{"compound": "Zr₄Mo₂BN", "space_group": "P3̄m1, no. 164", "method": "DFT (PBE)", "volume [A^3/atom]": 16.5}
{"compound": "RhCu₃", "space_group": "Cmmm, no. 65", "system": "under biaxial strain of +1.5% in the (001) plane", "method": "PET-OMAD-S (machine-learned potential)", "volume [A^3/atom]": 12.2}
{"compound": "Ir₂PtNiGe₄", "space_group": "Pm, no. 6", "method": "SevenNet-0 (machine-learned potential)", "volume [A^3/atom]": 15.7}
{"compound": "HfGe₂TiO₈", "space_group": "C2/m, no. 12", "system": "under biaxial strain of -2% in the (010) plane", "method": "DFT (r2SCAN)", "volume [A^3/atom]": 10.1}
{"compound": "Pt₆Ge₂Si", "space_group": "P6̄2m, no. 189", "system": "-1% strain applied along the [11̄00] axis", "method": "SevenNet-0 (machine-learned potential)", "volume [A^3/atom]": 15.9}
{"compound": "SnPbSeTe", "space_group": "Pm, no. 6", "method": "DFT (LDA)", "volume [A^3/atom]": 29.1}
{"compound": "HgCdSTe", "space_group": "P3m1, no. 156", "system": "+1.5% strain applied along the [112̄0] axis", "method": "DFT (LDA)", "volume [A^3/atom]": 28.2}
{"compound": "KYNb₂O₆", "space_group": "P4/mmm, no. 123", "method": "DFT (r2SCAN)", "volume [A^3/atom]": 12.8}